Simulation summary

Ba2SrSnO (space group Imma), (121) surface, ending in Ba (out of BaSr) over Sr (out of BaSr) and Ba2Sn2O2 by r²SCAN+rVV10 -> mean in-plane tensile surface stress 0.1 N/m
Al2AsP (space group P-4m2, #115), C-for-As substitution (CAs), in the growth that favours it most by r²SCAN with HSE06 band edges -> formation energy with the Fermi level at midgap 1.26 eV
InGaZnO4 (space group P2/m, #10), complex formed by a Sn-for-In substitution and a N-for-O substitution (SnIn–NO), an ordered alloy by HSE (remark: N_O–Sn_In(+5) may not be converged; shallow levels aren't counted) -> highest stable charge state q_max 5 e
(10-17)-oriented LaAgTeS surface (space group R-3m, #166), terminated by S over Te, from the bulk band edges by HSE -> E_vac − E_CBM 3.21 eV
K4(H2P2O7)2·H2O (space group C2/c, #15), H self-interstitial (H_i) by DD-RSH-CAM -> charge-state transition level (+/-) referenced to the VBM 6.70 eV, charge-state transition level (+/-) under the CBM 3.74 eV
Ca2TiO4 (space group Pnma, #62), O self-interstitial (O_i) by r²SCAN with HSE06 band edges -> zero-phonon energy for hole capture at a centre of charge -2 2.94 eV, reorganization energy for hole capture by the q = -2 defect 1.25 eV, average phonon energy for hole capture in charge state -2 43 meV, lower limit on the Huang–Rhys factor for hole capture by a center of charge -2 29.1, classical activation energy for non-radiative capture of a hole by the defect with charge -2 0.58 eV, E_em (radiative h⁺ capture, initial charge -2) 1.69 eV
β-Ga2O3 (space group C2/m), C on O's site next to In on Ga's site by HSE (remark: C_O–In_Ga(+4) may not be converged; C_O(+5) may not be converged) -> pair binding energy (Fermi level at the host's own trapped hole's level, isolated defects minus complex) -0.75 eV
baddeleyite (ZrO2), complex formed by an interstitial F atom and a Ga-for-Zr substitution (F_i–Ga_Zr) by HSE (remark: Ga_Zr–F_i(+1) can rearrange into a lower defect; a lower state of Ga_Zr–F_i(+1) may be missing) -> spin magnetic moment in the +1 charge state 1 μB
AlVO4 (space group P-1, #2), F-for-O substitution (F_O), site 2i at 0.25 0.8 0.53 by r²SCAN with HSE06 band edges (remark: further charges may be stable) -> charge-state transition level (+/0) referenced to the VBM 2.81 eV, charge-state transition level (+/0) under the CBM 1.90 eV
Ca3Cu2Zn2As4 (space group P-3m1, #164), Al-for-Zn substitution (AlZn) by HSE -> charge-state transition level (+/0) referenced to the VBM 0.67 eV, charge-state transition level (+/0) under the CBM 0.00 eV
Mg2B24C (space group P-4n2, #118), vacant C site (VC) by HSE -> charge-state transition level (2+/+) referenced to the VBM 0.85 eV, charge-state transition level (2+/+) under the CBM 2.54 eV, charge-state transition level (3-/4-) referenced to the VBM 3.22 eV, charge-state transition level (3-/4-) under the CBM 0.17 eV
(100)-oriented HfZr4N5 surface (space group I4/m, #87), terminated by ZrN over ZrN and HfN by r²SCAN -> surface relaxation Δz of the outer Zr atoms (relative to the slab center, outward positive) -0.14 angstrom, surface relaxation Δz of the outer N atoms (relative to the slab center, outward positive) -0.06 angstrom
Co2MnSi0.5Sn0.5 (space group Fm-3m, #225), random solid solution by r²SCAN -> mixing enthalpy ΔH_mix 28.6 meV per atom, regular-solution interaction parameter 0.458 eV per shared site, net spin magnetic moment per atom 1.26 μ_B/atom, density 8.51 g cm⁻³, excess volume over the linear Vegard interpolation between end members 0.2 %
gamma-InSe, vacant Se site (VSe), site 3a at 0 0 0.49 by r²SCAN+rVV10 with HSE06 band edges -> charge-state transition level (0/-) referenced to the VBM 1.12 eV, charge-state transition level (0/-) under the CBM 0.03 eV
anatase TiO2, interstitial Ru atom (Ru_i) by r²SCAN with HSE06 band edges (remark: further charges may be stable) -> number of unpaired electrons (q = +4) 2, number of unpaired electrons (q = +3) 1, number of unpaired electrons (q = +2) 0.00, number of unpaired electrons (q = 0) 0.00
(01-11)-oriented Ba5V5O14 surface (space group P-3m1, #164), terminated by Ba over O by r²SCAN -> WF 1.98 eV
(221)-oriented Ba6Bi3O surface (space group Cmc2_1, #36), terminated by Ba over Ba and 2 Ba by r²SCAN+rVV10 -> WF 2.44 eV
HfZrO4 (space group Pc, #7), complex formed by an interstitial H atom and a Mg-for-Hf substitution (H_i–Mg_Hf), an ordered alloy by HSE (remark: the host may rearrange around Mg_Hf–H_i(+2); a lower state of Mg_Hf–H_i(+2) may be missing; the host may rearrange around Mg_Hf(+1); a lower state of Mg_Hf(+1) may be missing) -> pair binding energy (Fermi level at the host's own trapped hole's level, isolated defects minus complex) 0.60 eV
CdSbS2Cl (space group Pnma, #62), Te-for-Sb substitution (TeSb) by HSE (remark: further charges may be stable) -> charge-state transition level (+/-) referenced to the VBM 1.54 eV, charge-state transition level (+/-) under the CBM 0.87 eV
Sr4Cr3O10 (space group I4/mmm, #139) by r²SCAN+U -> total magnetic moment per atom 0.00 μ_B/atom
CdZnGe2P4 (space group I-4, #82), electron trapped by its own lattice distortion by r²SCAN (remark: no self-trapped carrier was found) -> self-trapping energy 0.00 eV
SrCu2O4 (space group I41/a), Cu on Sr's site by r²SCAN with HSE06 band edges (remark: further charges may be stable) -> number of unpaired electrons (q = +1) 2, number of unpaired electrons (q = 0) 1, number of unpaired electrons (q = -1) 0.00
Ca2Fe7O11 (space group C2/m), (001) surface, ending in half a plane of O over Fe and O, from the bulk band edges by HSE -> E_vac − E_CBM 3.54 eV
Cr2NiB2 (space group Immm, #71), neutral vacant Cr site (VCr), Cr-rich by r²SCAN -> defect formation energy (no ionic relaxation) 3.31 eV, Δμ_tot 2.1 μB
TeOF2 (space group P21), O vacancy, site 2a at 0.2 0.54 0.94 by DD-RSH-CAM -> charge-state transition level (2+/0) referenced to the VBM 4.14 eV, charge-state transition level (2+/0) under the CBM 3.32 eV
NbxAl1−xB2 (x = 0.75) (space group P6/mmm, #191), random solid solution by r²SCAN -> volume per atom 9.1 Å3/atom
orthorhombic perovskite CaHfS3, vacant S site (VS), site 4c at 0.47 0.25 0.62 by r²SCAN with HSE06 band edges (remark: further charges may be stable) -> emission bandwidth at room temperature for hole capture by a center of charge +1 0.43 eV
Au2O3 (space group Fdd2, #43), C-for-O substitution (CO), site 16b at 0.02 0.33 0.13 by HSE (remark: further charges may be stable) -> charge-state transition level (0/-) referenced to the VBM 2.09 eV, charge-state transition level (0/-) under the CBM 0.43 eV
(021)-oriented MoP2 surface (space group Cmc2_1, #36), terminated by P over P and Mo by r²SCAN -> WF 5.24 eV
(001)-oriented Bi6Ti3RuO18 surface (space group P1, #1), terminated by 2 O over 2 Bi and, on the other side, terminated by 2 O over TiRu by r²SCAN -> mean specific surface energy 0.59 J m-2, average of the principal surface stresses (mean of both faces, tension positive) 0.5 N/m
(123)-oriented Ag2AlBO4 surface (space group I-4, #82), terminated by O (out of AgO) over O, BO, Al and Ag, from the bulk band edges by r²SCAN -> E_vac − E_VBM 6.52 eV
BaMo4O8(PO4)2 (space group I-42m, #121), Ta-for-Mo substitution (TaMo) by r²SCAN with HSE06 band edges -> zero-phonon energy for hole capture at a centre of charge -1 2.60 eV, reorganization energy for hole capture by the q = -1 defect 1.14 eV, average phonon energy for hole capture in charge state -1 64 meV, lower limit on the Huang–Rhys factor for hole capture by a center of charge -1 18.0, classical activation energy for non-radiative capture of a hole by the defect with charge -1 0.47 eV, E_em (radiative h⁺ capture, initial charge -1) 1.46 eV